Calculated properties

Task: estimate the BEEF-vdW result for In5P4Sb in I-4.
Answer: me* 0.03 m0

Task: estimate the LAK result for LiAgAlGaS4 in I-4.
Answer: me* 0.33 m0

Q: What does GGA-PBEsol give for AlB2PAs2 in Imm2?
A: The me* is 0.34 m0.

Task: estimate the GGA-PBEsol result for Fr2Na3Br4Cl in C2/m.
Answer: me* 0.32 m0

Q: What does GGA-PBEsol give for ScPbIO6 in P312?
A: The me* is 0.69 m0.

Q: What does HSE give for Cd3PbSTe3 in P3m1?
A: The me* is 0.29 m0.

Task: estimate the GGA-PBEsol result for RbBrF2 in R-3m.
Answer: me* 1.08 m0

Task: estimate the GGA-PBEsol result for the strontium barium titanium nitride SrBaTi2N4 in P4mm (remark: doubtful).
Answer: me* 0.22 m0

Task: estimate the GGA-PBEsol result for PbMgSeTe in R3m.
Answer: me* 0.22 m0

Task: estimate the LDA result for the rubidium lithium magnesium oxide RbLiMg3O4 in Cm.
Answer: me* 0.37 m0

Q: What does vdW-DF-cx give for HfSi2GeO8 in Cmm2?
A: The me* is 0.46 m0.

Q: What does r²SCAN give for HIrS2 in R3m?
A: The me* is 0.49 m0.

Q: What does GGA-PBEsol give for Ba2La2NaAgS6 in Amm2?
A: The me* is 0.73 m0.

Q: What does rSCAN give for RbCsSc2Se4 in P-6m2?
A: The me* is 0.64 m0.

Task: estimate the r2SCAN+D3(BJ) result for the bismuth yttrium selenide BiY3Se6 in Pm.
Answer: me* 0.67 m0

Q: What does AM05 give for HfTi2FeOs2Al6 in Imm2 (remark: doubtful)?
A: The me* is 0.37 m0.